{"formula": "amorphous mixed oxide of indium, gallium and zinc in the atomic proportions 2:1:2", "case": "Zn atom (neighbours O at 1.92, 1.92, 2.02 and 2.09 Å; nearest metal Zn at 2.98 Å; 2.65 Å from the defect) at interstitial H (charge +1; as a hydroxyl; nearest metals In at 2.6 Å, Zn at 2.7 Å, In at 2.7 Å, In at 2.7 Å and In at 2.8 Å)", "xc": "r²SCAN", "remark": "such values missed their lab check; a learned potential made the glass", "electric quadrupole interaction constant C_Q(⁶⁷Zn) [MHz]": -26.5, "electric-field-gradient (EFG) asymmetry η": 0.81}
{"formula": "the gas-phase dissociative ionization e⁻ + AlF(NH2)2 → Al(NH2)2⁺ + F + 2 e⁻", "xc": "CCSD(T)//ωB97X-D3(BJ)", "remark": "not checked against measurements", "thermodynamic threshold (T = 0 K) [eV]": 13.57}
{"formula": "gallium arsenide", "sg": "F-43m", "case": "arsenic recoil atom, PKA coordinated by 4 Ga, 144-atom supercell, 0 K, recoil direction [-0.2 -1 -0.57], 29° from the direction to a bonded neighbor, impact parameter 1.2 Å with the Ga atom 2.1 Å ahead", "xc": "r2SCAN molecular dynamics", "maximum kinetic energy of any atom other than the PKA at a recoil energy of 6.91 eV [eV]": 2.5, "maximum kinetic energy of any atom other than the PKA at a recoil energy of 8.29 eV [eV]": 3.0, "maximum kinetic energy of any atom other than the PKA at a recoil energy of 9.95 eV [eV]": 3.5, "maximum kinetic energy of any atom other than the PKA at a recoil energy of 11.9 eV [eV]": 4.2, "maximum kinetic energy of any atom other than the PKA at a recoil energy of 14.3 eV [eV]": 4.9, "maximum kinetic energy of any atom other than the PKA at a recoil energy of 17.2 eV [eV]": 5.8}
{"formula": "the gas-phase reaction SiH3CH3 → CH3 + SiH3", "xc": "PBE0-D3(BJ)", "remark": "not checked against measurements", "reaction enthalpy at 298 K [kJ mol⁻¹]": 359.3, "reaction entropy at 298 K and 1 bar [J/(mol K)]": 156}
{"formula": "gas-phase reaction AlH3 → AlH + H2", "xc": "r2SCAN+rVV10//PBE0-D3(BJ)", "remark": "the same calculation in ωB97M-V missed its lab check on main-group barriers", "activation enthalpy of an individual reaction step at 298 K [kJ mol⁻¹]": 245.3}
{"formula": "clean RuAl(110) slab", "case": "surface Ru atom (bonded to 6 Al and 4 Ru, and to N of the adsorbate; level with the adsorbate-free surface's top heavy atom; one of 2 alike) beside intact adsorbed NH, surface coverage 1.00 nm⁻²", "xc": "r2SCAN on r2SCAN+rVV10 geometries", "atoms-in-molecules (AIM) charge on Ru in the ground state [e]": -1.17, "Bader charge on Ru in the core-hole state, including the charge of the hole [e]": -1.14}
{"formula": "elementary step Mo(HCl)(NH)Cl2* → Mo(NH)Cl2* + HCl* on the Mo/N termination of β-Mo2N(001)", "xc": "rev-vdW-DF2", "molybdenum-chlorine distance in the activated complex (bond being broken) [angstrom]": 3.48, "ν_imag of the transition state (magnitude, slab frozen) [1/cm]": 44, "transition-state net Bader charge of the adsorbate [e]": -1.08, "ΔE_ZPE‡ for the forward reaction [eV]": -0.05}
{"formula": "reaction AlH2(acac)* → AlH(acac)* + H* on Al-terminated θ-CuAl2(001)", "case": "acac: acetylacetonate", "xc": "harmonic transition-state theory on rev-vdW-DF2", "remark": "this method missed its lab check on barriers", "log10 of the reactive sticking coefficient at 300 °C": 0.0}
{"formula": "electron-attachment-induced cleavage of vapor-phase GaH3(AsH3) into neutral GaH2(AsH3) and the atomic hydrogen anion", "xc": "CCSD(T)//ωB97X-D3(BJ)", "remark": "not checked against measurements", "thermodynamic threshold (T = 0 K) [eV]": 2.74}
{"formula": "InGaZnO4", "sg": "P2/m", "case": "Rh on Ga's site, with its cations ordered, net spin 2 μB at charge 0 and 1 μB at charge -1", "xc": "r²SCAN", "remark": "one charge would lose its carrier to a band; such values missed their lab check", "Franck–Condon energy E_FC in final charge state 0, from the ground-state geometry of initial charge state -1 [eV]": 0.90, "S (q = 0, from the q = -1 geometry)": 39, "ħΩ (charge 0, 0/-1 configuration coordinate) [meV]": 18, "ħΩ (charge -1, 0/-1 configuration coordinate) [meV]": 19, "emission bandwidth at 0 K for hole capture by a center of charge -1 [eV]": 0.40}
{"formula": "amorphous mixed oxide of indium, gallium and zinc in the atomic proportions 1:3:2", "case": "In atom (with a share of the trapped electrons; neighbours O at 2.25, 2.30, 2.35, 2.56 and 2.64 Å; nearest metal Zn at 2.84 Å; 3.27 Å from the defect) at interstitial H (charge -1; as a hydroxyl; nearest metals Ga at 2.3 Å, Zn at 2.6 Å, Ga at 2.7 Å, Zn at 2.9 Å and Zn at 3.3 Å)", "xc": "r²SCAN", "remark": "such values missed their lab check, which had only other elements; a learned potential made the glass; metals trap two of the electrons, and in HSE06 such forms are almost never as stable as charge +1", "¹¹⁵In quadrupole coupling C_Q (eQV_zz/h) [MHz]": -214, "electric-field-gradient (EFG) asymmetry η": 0.44}
{"formula": "ZrO2:Sr (Pca2₁, 6.25% cation-site substitution, 3.12% of O sites vacant for charge balance)", "case": "(001) film, in-plane biaxial strain 0%, a single quasi-random Zr30Sr2O62 configuration", "xc": "HSE06 on r2SCAN+rVV10 geometries", "remark": "not checked against measurements", "computed band-gap energy (counting any defect levels) [eV]": 5.04}
{"formula": "amorphous Ga2O3 (a-Ga2O3)", "case": "O atom (neighbours Ga at 1.85 Å (which has 5 O), Ga at 1.94 Å (5 O), Ga at 2.00 Å (5 O)), defect-free quenched configuration #3, spectral broadening 1 eV, measured ZnO peak used as the energy calibration standard", "xc": "r2SCAN with a full core hole", "remark": "such values missed their lab check; a learned potential made the glass", "photon energy at which the O K-edge absorption cross section first reaches 0.25 Mb [eV]": 532.83, "center of gravity of the O K-edge absorption from 528 to 548 eV [eV]": 538.77, "E_peak of the O K-edge absorption (single peak) [eV]": 534.6}
{"formula": "monoclinic hafnium oxide", "case": "zirconium-on-hafnium substitution adjacent to hydrogen at an interstitial site (Zr(Hf)–H(i)), total magnetization (μB): 1 for q = 0, 0 for q = -1, metastable minimum for q = -1", "xc": "HISS", "remark": "one charge is never the lowest (negative U)", "mass-weighted atomic displacement between the relaxed 0 and -1 charge states [amu^½ Å]": 2.49, "maximum ionic displacement between the 0 and -1 charge states [angstrom]": 0.16}
{"formula": "reaction Rh(C2H4)2(Cp)* → Rh(C2H4)(Cp)* + C2H4* on Rh(111) precovered with 3.8 NH per nm²", "case": "slab cell with a surface area of 1.57 nm²", "xc": "rev-vdW-DF2", "remark": "this method missed its lab check on clean surfaces' barriers; any barrier to entering the layer is left out; only an estimate, as no saddle converged", "energy of the activated complex relative to the reactant in the gas phase [eV]": 0.23}
{"formula": "bare (111)-oriented copper surface", "case": "As atom (bonded to 3 Cl, and to Cu of the surface) of intact adsorbed AsCl3, surface coverage 1.14 nm⁻²", "xc": "PBEsol ΔSCF on r2SCAN+rVV10 geometries", "remark": "its lab check passed, but had no case like this; its calibration, in a metal, may not carry over; at best metastable, as a reacted form is lower", "Fermi-referenced As 3d5/2 XPS binding energy calibrated to a single measured peak [eV]": 43.02}
{"formula": "Mg at the Σ3 (112)[1-10] symmetric tilt grain boundary in bcc Mo", "case": "one solute atom per 0.73 nm²", "xc": "r²SCAN", "remark": "this method missed its lab check", "E_seg at the most favorable segregation site, relative to a substitutional site in bulk Mo (negative if bound) [eV]": -0.02}
{"formula": "non-crystalline Al2SiO5", "case": "reaction Si-O + H2O → Si-OH + H-O of one molecule with one Si-O bond, lowest among the bonds of this kind examined", "xc": "r2SCAN+rVV10", "remark": "barely checked against measurements; a learned potential made the glass; probably about 0.2 eV too low, to judge by coupled cluster on molecules; the search is unsure in glasses with a metal; the attacked bond doesn't fully break", "E_TS (vs. free gas + empty glass) [eV]": -0.44}
{"formula": "an isolated pair of neutral Si and Mn atoms", "case": "lowest electronic state found, relative to the separate atoms", "xc": "scalar-relativistic PBE0", "remark": "not checked against measurements", "interaction energy at a separation of 1 Å [eV]": 60.73, "interaction energy at a separation of 1.1 Å [eV]": 38.04, "interaction energy at a separation of 1.2 Å [eV]": 24.42, "interaction energy at a separation of 1.3 Å [eV]": 15.49, "interaction energy at a separation of 1.4 Å [eV]": 9.655, "interaction energy at a separation of 1.5 Å [eV]": 5.787}
{"formula": "Sn in place of Nb at the 180° domain wall on (11-20) in R3c LiNbO3", "case": "the Y wall, charge -1, defect at (0, 0, 0) of the non-polar parent's rhombohedral cell, one defect per 82 Å² of wall", "xc": "PBEsol on r2SCAN+rVV10 geometries", "remark": "not checked against measurements", "DW migration barrier, defect-free, same wall area [eV]": 0.172}
{"formula": "adsorbate-free rutile-type TiO2(110)", "case": "top Ti atom (originally bonded to 5 O) carrying 1 Me2amd (the surface has 1 H on its O atoms; Me2amd = N,N'-dimethylacetamidinate), 1.15 nm² slab cell", "xc": "r2SCAN+rVV10", "remark": "sensitive to the slab's thickness", "Bader charge on Ti [e]": 2.34, "total net charge on the ligands (Bader) [e]": -0.39, "displacement of the Ti atom away from the surface [angstrom]": 0.24, "minimum bond length of the Ti atom to the surface [angstrom]": 1.93, "remaining surface coordination of the Ti atom, ligands excluded": 5}
{"formula": "amorphous Na2Si2O5 with one added Na atom", "case": "net charge +1, Fermi energy at midgap, cell average over ground-state sites", "xc": "r²SCAN", "remark": "not checked against measurements; a learned potential made the glass", "solution energy with bulk sodium as the reference state [eV]": -1.41, "solution energy relative to a free Na atom [eV]": -2.49}
{"formula": "a-SiO2 (4.1 OH/nm²)", "case": "bis(ethylcyclopentadienyl)ruthenium adsorbed on a full inhibitor layer of (3-aminopropyl)triethoxysilane (bound by APTES + H* → SiC7H18NO2* + C2H6O; 1.4 per nm²), less one molecule per cell,, in-plane cell area 1.45 nm²", "xc": "optB88-vdW//r2SCAN+rVV10", "remark": "not checked against measurements; one patch of a glass that a learned potential made; the slab has a lower form", "ΔE_ads for the molecularly adsorbed state (negative = stable) [eV]": -1.49}
{"formula": "Mo3Al", "sg": "Pm-3n", "case": "Mo–Al vacancy pair", "xc": "RPBE", "remark": "the same calculation in r2SCAN missed its lab check on diffusion in compounds", "effective E_f of the defect in stoichiometric material at 300 °C [eV]": 5.91}